DFT results

Within r2SCAN, Ni3Rh3Ga [R-3] is found to have a magnetisation of 0.49 T and a spin polarisation at Fermi level of -54 %.
Within r2SCAN, Yb2AmSbO6 [P21/c] is found to have a magnetisation of 0.50 T.